AM05 run on Mg3HgO4 in P-6m2 (remark: without LO-TO splitting) finished: highest zone-center phonon frequency = 571 cm-1
GAM run on Ag4Al in Immm, No. 71 (remark: without LO-TO splitting) finished: highest zone-center phonon frequency = 240 cm-1
DFT-PBEsol run on Ti3C2N in P-3m1 (remark: without LO-TO splitting) finished: highest zone-center phonon frequency = 697 cm-1
DFT-HSE06 run on BaTaN2 in R-3m, No. 166 (remark: without LO-TO splitting) finished: highest zone-center phonon frequency = 566 cm-1
DFT-r2SCAN run on Sr2HfS4 in Pbam, No. 55, uniaxial [010] strain of -0.5% (remark: without LO-TO splitting) finished: highest zone-center phonon frequency = 338 cm-1
DFT-r2SCAN run on InAl2PAs2 in P3m1, No. 156 (remark: without LO-TO splitting) finished: highest zone-center phonon frequency = 422 cm-1
PET-OMat-S (machine-learned potential) run on ordered InAs0.25P0.75 in Pm-3m, No. 221, uniaxial [110] strain of +2% (remark: without LO-TO splitting) finished: highest zone-center phonon frequency = 221 cm-1
DFT-HSE06 run on BaMnGa2Ge in P4/mmm, No. 123 (remark: without LO-TO splitting) finished: highest zone-center phonon frequency = 341 cm-1